Simulation summary

ferrite (iron), Rh_Fe center by RPBE (remark: this method missed its lab check) => isotropic elastic dipole (positive for lattice expansion) 7.1 eV
monoclinic arsenic triselenide (P21/c), Ar_i center by DD-RSH-CAM (remark: the carriers may be the host's own; a lower state may be missing; the guest may have taken a host atom's site; this method missed its lab check) => most positive stable charge state 2 e
OH-covered a-SiO2 with 4.1 OH sites per nm², reaction (O)2Si(SiCl3)Cl* + H2O → (O)2Si(SiCl3)(OH)* + HCl (co-reactant's ligand exchange; following O-H* + Si2Cl6 → O-Si(SiCl3)Cl2* + HCl and then O-H* + O-Si(SiCl3)Cl2* → (O)2Si(SiCl3)Cl* + HCl; the grafted Si is bonded to two O of the surface; SiCl3 = trichlorosilyl), 1.45 nm² cell by HSE06-D3(BJ)//r2SCAN+rVV10 with a ωB97M-V cluster correction (remark: r2SCAN+rVV10 missed its lab check on barriers; a higher saddle may lie on the way; one patch of a glass that a learned potential made) => forward barrier from the adsorbed state 0.81 eV, energy of the activated complex with the isolated reactants taken as zero 0.30 eV, reverse activation barrier E_a,r with respect to the adsorbed products 0.75 eV
interstitial carbon near the 4H-SiC(11-20)/SiO2 interface, 4.6 Å into the amorphous SiO2 from interface 2, bonded to 1 O + 1 Si at charge +2, bonded to 1 O + 2 Si at charge -2, Fermi level at the VBM of 4H-SiC, against graphite by HISS (remark: one site in one model; includes a wider rearrangement of the stack; not checked against measurements) => formation energy, charge state +1 4.26 eV, formation energy, charge state 0 4.81 eV
amorphous In-Zn oxide (In:Zn = 1:1), H atom (neighbours Zn at 1.66 Å (which has 3 O), In at 2.03 Å (5 O), In at 2.44 Å (5 O); nearest O at 2.71 and 2.76 Å) at an O vacancy holding two H (charge +2; as one H on metal and a hydroxyl; the missing O was bonded to 3 In and 1 Zn; nearest metals Zn at 1.8 Å, In at 2.2 Å, In at 2.3 Å, In at 2.8 Å and In at 3.0 Å) by r2SCAN (remark: such values missed their lab check, which had only other elements; a learned potential made the glass; the sign means little, as η is near 1) => ²H NMR quadrupolar coupling parameter C_Q 0.041 MHz, asymmetry η_Q of the quadrupole coupling tensor 0.88
cubic hafnium nitride (Fm-3m), Ar_i center, most stable site, Ar takes a site of N and pushes that atom out, Ar next to 4 N and 6 Hf, host N displaced off the lattice sites by r2SCAN => QTAIM atomic charge q(Ar) -0.30 e, Ar Bader volume 13.6 Å3
amorphous gallium zinc oxide with an atomic Ga:Zn ratio of 1:1, Zn atom (bonded to 3 O; to 4 O without the defect; 3.03 Å from the defect) at an O vacancy holding one H (charge -1; as H on metal; the missing O was bonded to 2 Ga and 1 Zn; nearest metals Zn at 1.7 Å, Ga at 1.9 Å, Zn at 2.5 Å, Zn at 3.0 Å and Ga at 3.1 Å) by LAK on r2SCAN geometries (remark: such values missed their lab check; a learned potential made the glass; metals trap two of the electrons; includes a lasting rearrangement of the glass) => ⁶⁷Zn NQCC (C_Q) 48.3 MHz
NH2/NH-terminated β-Si3N4(10-10) (4.5 NH2 nm⁻², 4.5 NH nm⁻²), band of the scissor of NH2 bonded to Hf and Si (mixed with the scissor of NH2 bonded to Si; one mode per cell) at the reacting site after the step N-H* + Hf(NMe2)4 → N-Hf(NMe2)3* + HNMe2, 1.3 nm² cell by r2SCAN+rVV10 (remark: the product may have lower forms) => contribution of the assigned motion to the band 75 %
otherwise H-covered Si(001)-2×1, reaction GeH3CH3(g) → GeH2CH3* + H* (dissociative adsorption) at neighbouring atoms of two dimers in one row (bare Si and bare Si), 2.36 nm² cell by transition-state theory on HSE06-D3(BJ)//r2SCAN+rVV10 (remark: r2SCAN+rVV10 missed its lab check on barriers) => log10 of the reaction rate per free site in s⁻¹ from the gas at 1 Torr and 400 °C 4.2, log10 of the reaction rate per free site in s⁻¹ from the gas at 1 Torr and 600 °C 3.7, log10 of the reaction rate per free site in s⁻¹ from the gas at 1 Torr and 800 °C 3.5, log10 of the reaction rate per free site in s⁻¹ from the gas at 1 Torr and 1000 °C 3.3, common logarithm of the rate constant in s⁻¹ for the adsorbed reactant to cross the barrier at 400 °C 11.3, common logarithm of the rate constant in s⁻¹ for the adsorbed reactant to cross the barrier at 600 °C 11.4
clean a-Al2O3 slab, surface Al atom (bonded to 3 O, and to C of the adsorbate; 0.1 Å below the adsorbate-free surface's top heavy atom) beside reacted InMe3 (split into C2H6In (on O) and CH3 (on Al)), coverage 0.90 per nm² by HSE06 ΔSCF on r2SCAN+rVV10 geometries (remark: its lab check passed, but had no case like this; one small patch, and a learned potential made the glass; its calibration, in a metal, may not carry over; other products may be lower) => binding energy E_b of the aluminum 2p3/2 level with respect to the vacuum level of the surface without adsorbates (calibrated to one measured line) 79.04 eV
F-modified monoclinic HfO2(001) carrying 7.6 bridging F per nm², after each of 5.7 O per nm² was replaced by 2 F, removal of one surface atom as HfF4(g), 1.05 nm² cell by rev-vdW-DF2//r2SCAN+rVV10 (remark: not checked against measurements; an upper bound; the starting surface has a lower form) => energy of removal at the most favourable site found, using surface ligands where any are needed 2.79 eV
wurtzite zinc oxide, Mn_Zn center, neutral, 5 unpaired electrons, 1e20 defects/cm³, 300 K, relaxation-time approximation by PBEsol (partly with r2SCAN force constants) + T-matrix and Boltzmann transport (remark: the same calculation in r2SCAN missed its lab check; leaves out scattering by the defect's spin or reorientation) => phonon frequency at 50% cumulative lattice thermal conductivity 2.0 THz, phonon mean free path (MFP) at which cumulative κ reaches 50% of the total 130 nm
fluorinated anatase TiO2(101), with 5.2 terminal F and 5.2 bridging F per nm², O atom (bonded to C, and to Ti of the surface) of intact adsorbed HCOOH, coverage 0.86 per nm² by PBEsol ΔSCF on r2SCAN+rVV10 geometries (remark: not checked against measurements) => E_B(O 1s) − E_B(O 1s, O bonded to C in HCOOH gas) 0.37 eV
amorphous In-Ga oxide (In:Ga = 1:2), O atom (bonded to 1 In and 2 Ga; 2.97 Å from the defect) at an O vacancy holding one H (charge -1; as H on metal; the missing O was bonded to 2 In and 1 Ga; nearest metals In at 1.6 Å, Ga at 1.8 Å, In at 2.5 Å, Ga at 3.1 Å and Ga at 3.3 Å) by HSE06 on r2SCAN geometries (remark: such values missed their lab check; a learned potential made the glass; metals trap two of the electrons, and in HSE06 such forms are almost never as stable as charge +1) => ¹⁷O QCC (C_Q) 5.49 MHz
fragmentation of surface-bound Al(CH3)2Cl into Al(CH3)Cl and CH3 adsorbates on Al-terminated RuAl(100) after preadsorption of 13.0 × 10¹⁴ F atoms/cm², 1.07 nm² cell by rev-vdW-DF2 (remark: this method missed its lab check on clean surfaces' barriers; the barrier may be too high, as the path starts above the reactants' lowest state; the surface itself rearranges; the layer rearranges into a higher form than its reference, and a lower one may exist; it binds differently on the clean surface) => transition-state energy relative to that on the clean surface, both referenced to the gas phase 0.23 eV
wurtzite aluminum nitride (P63mc), (Ga_Al–B_Al) defect complex, charge 0, Cs symmetry, local vibrational mode: the only one, mainly a stretch of N-B, in a phonon gap by HSE06 at r2SCAN's lattice (remark: its lab check passed, but had no case like this) => ν_harm 612 cm⁻¹
vapor-phase conversion of VOCl3 and CH3 into VOCl2 and CH3Cl by an abstraction mechanism by transition-state theory with Eckart tunneling on PW6B95-D3(BJ)//ωB97X-D3(BJ) (remark: not checked against measurements) => base-10 logarithm of the limiting high-pressure rate constant k_∞ in cm³ molecule⁻¹ s⁻¹ at 100 °C -12.6, base-10 logarithm of the limiting high-pressure rate constant k_∞ in cm³ molecule⁻¹ s⁻¹ at 200 °C -12.5, base-10 logarithm of the limiting high-pressure rate constant k_∞ in cm³ molecule⁻¹ s⁻¹ at 300 °C -12.4, base-10 logarithm of the limiting high-pressure rate constant k_∞ in cm³ molecule⁻¹ s⁻¹ at 400 °C -12.3
monoclinic IGZO (P2/m), Mn_Ga center, Ga and Zn ordered in rows, charge -1, spin 5/2, about Cs symmetry, nucleus: Ga with 5 O at 1.84 to 2.22 Å, 3.33 Å from the atom with the most spin, mean of 2 alike by HSE06 (remark: the isotropic part lacks core polarization) => principal value of A(⁶⁹Ga) closest to zero 8.03 MHz, intermediate-magnitude principal value of the ⁶⁹Ga hyperfine tensor 8.62 MHz, largest-magnitude principal value of the ⁶⁹Ga hyperfine tensor 9.85 MHz
amorphous indium gallium oxide with an atomic In:Ga ratio of 1:5, Ga atom (bonded to 4 O; 2.32 Å from the defect) at interstitial H (charge -1; as H on metal; nearest metals Ga at 1.7 Å, In at 1.8 Å, Ga at 2.3 Å, In at 2.8 Å and Ga at 3.6 Å) by r2SCAN (remark: such values missed their lab check; a learned potential made the glass; usually not the lowest form at this charge) => C_Q(⁷¹Ga) 23.4 MHz, asymmetry η_Q of the quadrupole coupling tensor 0.21
orthorhombic dimolybdenum carbide (Pbcn), Pt diffusion via vacancies, on Mo's site, paired with a vacancy of Mo, axes a < c < b, rich limits set by the pure elements or spontaneous vacancies, ignoring other compounds by r2SCAN (remark: this method missed its lab check; diffusion in real samples may be far faster) => Q with thermal equilibrium vacancies (Mo-rich limit) 4.79 eV, Q with thermal equilibrium vacancies (C-rich limit) 4.54 eV
vapor-phase ligand metathesis of WOCl4 with Ga(CH3)3 giving WO(CH3)Cl3 and Ga(CH3)2Cl by r2SCAN-D4//ωB97X-D3(BJ) (remark: not checked against measurements; one step's saddle wasn't found in DFT) => 298 K enthalpy of the transition structure for elementary step 2 of 2 on the singlet PES relative to infinitely separated reactants 0.4 kJ mol⁻¹
α-Ga2O3:Si (R-3c) with Si_Ga on 3.12% of Ga sites, 1.3×10²¹ cm⁻³, periodic array of neutral dopants, at the undoped r2SCAN lattice, no spin-orbit coupling by r2SCAN (remark: not checked against measurements) => free-electron count per dopant 1
substitutional H at the Si site 1.6 Å below the Ni/Si-terminated NiSi(010) surface, axes b < a < c, H sits at the side of the vacancy, whose formation is included by r2SCAN+rVV10 on rescaled rev-vdW-DF2 geometries (remark: the same calculation in rev-vdW-DF2 missed its lab check on pure metals; metastable, as a structure with a displaced host atom lies lower) => substitution energy of H for Si, H from gaseous ½ H2, Si returned to solid Si 1.45 eV, energy change on moving the impurity to this site from an equivalent site 5.0 Å below the surface -0.07 eV
In2O3 (amorphous), O atom (bonded to 3 In; 3.40 Å from the defect) at an O vacancy (charge +2; the missing O was bonded to 3 In; nearest metals In at 2.0 Å, In at 2.1 Å, In at 2.2 Å, In at 3.4 Å and In at 3.6 Å) by r2SCAN (remark: not checked against measurements; a learned potential made the glass; without the cell's charged background, about 0.2 eV higher per unit of positive charge; with the core hole its sign may differ) => initial-state ΔBE(O 1s) vs. the O mean in the defect-free film 0.12 eV, O 1s binding energy shift in the initial-state approximation, relative to the same atom without the defect 0.13 eV
hexagonal pentatitanium trisilicide (P63/mcm), (V_Ti–O_i) defect complex, vacancy on the 4d Ti site by LAK + defect scattering theory (remark: not checked against measurements; only the initial slope, as a whole at.% may add far less; only metastable, as the same atoms are lower as a pair) => Δρ_0,avg/c in the dilute limit 122 μΩ cm per at.%
In substituting for Al near the a-Al2O3/a-InGa3Zn2O8 interface, 1.3 Å into the amorphous Al2O3 from interface 2, at a site bonded to 4 O, Fermi level at the VBM of amorphous InGa3Zn2O8, against tetragonal In and fcc Al by r2SCAN (remark: one site in one model; not checked against measurements) => formation energy, charge state 0 4.51 eV
SiH3SiH2 adsorbed on a (10-15) ruthenium surface already carrying 1.8 acetylacetonate groups per square nanometer, 1.69 nm² cell, acac: acetylacetonate by rev-vdW-DF2 (remark: an adsorbate has partly split; an adsorbed state may be short-lived) => q_ads (Bader) 0.48 e, work function shift upon adsorption -0.13 eV, highest unscaled harmonic adsorbate frequency ω_max 2116 cm⁻¹
initially bare NbN(100), after adsorbing 2.6 H per nm², 0.78 nm² cell by r2SCAN+rVV10 (remark: from a provisional projection) => back-bond strength as mean ICOHP before modification, Nb–N bonds that stay intact at surface Nb bonding to 1 added H -3.76 eV, mean ICOHP of the intact Nb–N back bonds after modification, for surface Nb bonded to 1 added H -3.30 eV
WC (P-6m2), Br trapped at a vacancy of W, Br next to 6 C and 2 W, including the vacancy's formation, Br taken from Br2 gas, removed W referred to the pure element by r2SCAN+rVV10 on rescaled r2SCAN geometries (remark: not checked against measurements) => E_sol (no ZPE) 9.37 eV, ZPE-corrected solution energy (ZPE from r2SCAN) 9.38 eV
hexagonal rhenium (P63/mmc), F_i center, most stable site, F next to 4 Re by r2SCAN (remark: rough, from a coarse k-mesh) => relaxation volume 12.0 Å3
metal-insulator-metal stack of monoclinic (010) HfO2 with (001) TiN electrodes, N atom (bonded to 6 Ti at 2.02 to 2.15 Å; 3.0 Å from the defect's centre; 2.1 Å into the electrode from the electrode's outer plane) at C on N's site (in the electrode's outer plane) in a stack by r2SCAN (remark: one small model of the interface; the stack has a lower, rebuilt form) => ground-state Bader charge of N -1.83 e
a shorted capacitor of wurtzite Al0.67Sc0.33N (0001) between Pt(111) electrodes, 8 cation planes thick, ordered alloy with zigzag chains of the rarer cation, fcc Pt strained to fit the film, abrupt single-domain model, with Ti in place of the metal of the electrode's first plane at its top interface, polarized away from the top interface by r2SCAN+rVV10 (remark: not checked against measurements; an electrode reconstructed) => electric field across the film thickness (negative when opposing the polarisation) 9.9 MV/cm